DFT results

gaseous SbH2(OEt), name: ethoxodihydridoantimony
functional: ωB97M-V//ωB97X-D3(BJ)
remark: not checked against measurements
vertical ionization potential: 9.78 eV
adiabatic ionization energy: 8.89 eV
adiabatic electron affinity: 0.05 eV
E(neutral) − E(anion) at the anion's equilibrium geometry: 1.55 eV

gaseous Zn(nBu), name: butylzinc
functional: r2SCAN-D4//ωB97X-D3(BJ)
remark: not checked against measurements
vertical ionization potential: 7.05 eV
adiabatic ionization energy: 6.81 eV
vertical electron affinity: 0.61 eV
adiabatic electron affinity: 0.70 eV
E(neutral) − E(anion) at the anion's equilibrium geometry: 0.78 eV

gaseous MgH(vinyl), name: hydrido(vinyl)magnesium
functional: r2SCAN-D4//ωB97X-D3(BJ)
remark: not checked against measurements
vertical ionization potential: 8.81 eV
adiabatic ionization energy: 8.32 eV
adiabatic electron affinity: 0.34 eV
E(neutral) − E(anion) at the anion's equilibrium geometry: 0.80 eV

gaseous InCl2(NiPr2), name: dichloro(diisopropylamido)indium
functional: ωB97M-V//ωB97X-D3(BJ)
remark: not checked against measurements
vertical ionization potential: 8.21 eV
adiabatic ionization energy: 7.59 eV
vertical electron affinity: 0.18 eV
adiabatic electron affinity: 1.74 eV
E(neutral) − E(anion) at the anion's equilibrium geometry: 2.71 eV

gaseous CH2FCHF, name: 1,2-difluoroethyl radical
functional: B2GP-PLYP-D3(BJ)//ωB97X-D3(BJ)
remark: not checked against measurements
vertical ionization potential: 9.50 eV
vertical electron affinity: 0.22 eV
adiabatic EA (anion relaxes to weakly associated fragments): 2.14 eV
VDE (anion optimizes to a loose complex of fragments): 4.24 eV

gaseous W(CO)4(OH2), name: aquatetracarbonyltungsten
functional: B2GP-PLYP-D3(BJ)//ωB97X-D3(BJ)
remark: not checked against measurements
vertical ionization potential: 7.71 eV
adiabatic ionization energy: 7.59 eV
vertical electron affinity: 0.88 eV
adiabatic electron affinity: 1.24 eV
E(neutral) − E(anion) at the anion's equilibrium geometry: 1.67 eV

gaseous Y(SH)3, name: tris(sulfanyl)yttrium
functional: ωB97M-V//ωB97X-D3(BJ)
remark: not checked against measurements
vertical ionization potential: 9.83 eV
adiabatic ionization energy: 8.81 eV
vertical electron affinity: 1.02 eV
adiabatic electron affinity: 1.25 eV
E(neutral) − E(anion) at the anion's equilibrium geometry: 1.57 eV

gaseous Hf(NEt2), name: (diethylamido)hafnium
functional: ωB97M-V//ωB97X-D3(BJ)
remark: not checked against measurements
vertical ionization potential: 5.91 eV
adiabatic ionization energy: 5.75 eV

gaseous PbBr3, name: lead tribromide
functional: CCSD(T)//ωB97X-D3(BJ)
remark: not checked against measurements
vertical ionization potential: 9.27 eV
adiabatic IE with rearrangement upon ionization: 8.35 eV
vertical electron affinity: 4.09 eV
adiabatic electron affinity: 4.66 eV
E(neutral) − E(anion) at the anion's equilibrium geometry: 4.87 eV

gaseous AlH2(tBu), name: (tert-butyl)dihydridoaluminium
functional: ωB97M-V//ωB97X-D3(BJ)
vertical ionization potential: 9.00 eV
adiabatic ionization energy: 8.05 eV

gaseous Ga(NMe3), name: (trimethylamine)gallium
functional: CCSD(T)//ωB97X-D3(BJ)
remark: not checked against measurements
vertical ionization potential: 4.77 eV
adiabatic ionization energy: 4.70 eV

gaseous SeBr2, name: selenium dibromide
functional: PBE0-D3(BJ)//ωB97X-D3(BJ)
remark: not checked against measurements
vertical ionization potential: 8.89 eV
adiabatic ionization energy: 8.82 eV
vertical electron affinity: 1.18 eV
adiabatic electron affinity: 2.54 eV
E(neutral) − E(anion) at the anion's equilibrium geometry: 3.53 eV

gaseous HfCl3(NEt2), name: trichloro(diethylamido)hafnium
functional: r2SCAN-D4//ωB97X-D3(BJ)
remark: not checked against measurements
vertical ionization potential: 8.64 eV
adiabatic ionization energy: 8.12 eV
adiabatic electron affinity: 0.64 eV
E(neutral) − E(anion) at the anion's equilibrium geometry: 1.61 eV

gaseous CrOF3, name: trifluorooxochromium
functional: CCSD(T)//ωB97X-D3(BJ)
remark: not checked against measurements; a large triples correction
vertical ionization potential: 11.28 eV
adiabatic ionization energy: 11.01 eV
vertical electron affinity: 3.08 eV
adiabatic electron affinity: 3.80 eV

gaseous InH(OtBu), name: (tert-butoxo)hydridoindium
functional: r2SCAN-D4//ωB97X-D3(BJ)
remark: not checked against measurements
vertical ionization potential: 7.58 eV
adiabatic ionization energy: 6.73 eV
vertical electron affinity: 1.23 eV
adiabatic electron affinity: 1.74 eV
E(neutral) − E(anion) at the anion's equilibrium geometry: 2.14 eV

gaseous ZnMe(NEtMe), name: (ethylmethylamido)(methyl)zinc
functional: ωB97M-V//ωB97X-D3(BJ)
remark: not checked against measurements
vertical ionization potential: 7.46 eV
adiabatic ionization energy: 7.25 eV

gaseous GeMe2(OH)2, name: dihydroxydimethylgermane
functional: CCSD(T)//ωB97X-D3(BJ)
remark: not checked against measurements
vertical ionization potential: 10.64 eV
adiabatic ionization energy: 9.65 eV

gaseous Sb(iPr)Cl2, name: dichloro(isopropyl)antimony
functional: B2GP-PLYP-D3(BJ)//ωB97X-D3(BJ)
remark: not checked against measurements
vertical ionization potential: 9.17 eV
adiabatic ionization energy: 8.71 eV
adiabatic electron affinity: 1.56 eV
E(neutral) − E(anion) at the anion's equilibrium geometry: 3.22 eV

gaseous SnI, name: tin monoiodide
functional: B2GP-PLYP-D3(BJ)//ωB97X-D3(BJ)
remark: not checked against measurements
vertical ionization potential: 6.94 eV
adiabatic ionization energy: 6.94 eV
adiabatic electron affinity: 1.44 eV

gaseous SiHI2, name: diiodosilyl radical
functional: CCSD(T)//ωB97X-D3(BJ)
remark: not checked against measurements
vertical ionization potential: 8.09 eV
vertical electron affinity: 1.90 eV
adiabatic electron affinity: 2.80 eV
E(neutral) − E(anion) at the anion's equilibrium geometry: 3.31 eV

gaseous (CF3)2CHOH, name: hexafluoroisopropanol
functional: B2GP-PLYP-D3(BJ)//ωB97X-D3(BJ)
vertical ionization potential: 12.40 eV
adiabatic ionization energy: 11.40 eV

gaseous Hf(vinyl)4, name: tetravinylhafnium
functional: ωB97M-V//ωB97X-D3(BJ)
remark: not checked against measurements
vertical ionization potential: 9.41 eV
adiabatic IE with rearrangement upon ionization: 5.60 eV
adiabatic electron affinity: 0.27 eV
E(neutral) − E(anion) at the anion's equilibrium geometry: 0.59 eV

gaseous ZnCl2(AsH3), name: (arsine)dichlorozinc
functional: B2GP-PLYP-D3(BJ)//ωB97X-D3(BJ)
remark: not checked against measurements
vertical ionization potential: 10.28 eV
vertical electron affinity: 0.14 eV
adiabatic electron affinity: 0.86 eV
E(neutral) − E(anion) at the anion's equilibrium geometry: 2.25 eV

gaseous NF3, name: nitrogen trifluoride
functional: ωB97M-V//ωB97X-D3(BJ)
vertical ionization potential: 13.50 eV

gaseous Zr(NEtMe)4, name: tetrakis(ethylmethylamido)zirconium (TEMAZ)
functional: PBE0-D3(BJ)//ωB97X-D3(BJ)
remark: not checked against measurements
vertical ionization potential: 6.90 eV
adiabatic ionization energy: 6.49 eV

gaseous AlMe(iPr), name: isopropyl(methyl)aluminium
functional: r2SCAN-D4//ωB97X-D3(BJ)
remark: not checked against measurements
vertical ionization potential: 6.86 eV
vertical electron affinity: 0.52 eV
adiabatic electron affinity: 0.82 eV
E(neutral) − E(anion) at the anion's equilibrium geometry: 1.03 eV

gaseous HfCl2, name: hafnium dichloride
functional: B2GP-PLYP-D3(BJ)//ωB97X-D3(BJ)
remark: not checked against measurements; spin-contaminated
vertical ionization potential: 8.03 eV
adiabatic ionization energy: 7.46 eV
vertical electron affinity: 1.27 eV
adiabatic electron affinity: 1.35 eV

gaseous AsS2, name: arsenic disulfide
functional: r2SCAN-D4//ωB97X-D3(BJ)
remark: not checked against measurements
vertical ionization potential: 9.29 eV
adiabatic IE with rearrangement upon ionization: 8.13 eV
vertical electron affinity: 2.76 eV
adiabatic electron affinity: 3.14 eV
E(neutral) − E(anion) at the anion's equilibrium geometry: 3.26 eV

gaseous GeCl4, name: germanium tetrachloride
functional: CCSD(T)//ωB97X-D3(BJ)
vertical ionization potential: 12.12 eV

gaseous AsH2(CF3), name: (trifluoromethyl)arsine
functional: PBE0-D3(BJ)//ωB97X-D3(BJ)
vertical ionization potential: 10.78 eV
adiabatic ionization energy: 9.96 eV

gaseous ZrH, name: zirconium monohydride
functional: PBE0-D3(BJ)//ωB97X-D3(BJ)
remark: not checked against measurements; a ground state's spin is unsure
vertical ionization potential: 6.67 eV
adiabatic ionization energy: 6.66 eV
vertical electron affinity: 0.60 eV
adiabatic electron affinity: 0.62 eV

gaseous PMe2(NHMe), name: dimethyl(methylamino)phosphine
functional: ωB97M-V//ωB97X-D3(BJ)
remark: not checked against measurements
vertical ionization potential: 8.55 eV
adiabatic ionization energy: 7.34 eV